When the reaction pyridine → C5H4N* + H* (by C-H scission) on amorphous WO3, OH coverage 4.1 nm⁻² (native WOx model) (1.46 nm² cell, gas at 10 Pa) is calculated with transition-state theory on HSE06-D3(BJ)//r2SCAN+rVV10 (remark: r2SCAN+rVV10 missed its lab check on sticking probabilities; a lower path may exist; one patch of a glass that a learned potential made; with estimated vibrations), the common logarithm of the forward reaction rate coefficient (per second, from the adsorbed state) at 250 °C is -12.9. We ran transition-state theory on optB88-vdW//r2SCAN+rVV10 on the reaction Si-H* + Ge2H6 → Si-GeH2(GeH3)* + H2 on H-capped silicon (100)-(2×1) surface, one H on each atom of the dimers (1.18 nm² cell, gas at 10 Pa) (remark: r2SCAN+rVV10 missed its lab check on sticking probabilities; with estimated vibrations) and found that its common logarithm of the forward reaction rate coefficient (per second, from the adsorbed state) at 250 °C is -7.0.